Computed values

- PbSiP2 (R3m): PBE+D3 (remark: doubtful: it includes the strain energy of another functional's geometry) formation energy per atom 0.04 eV per atom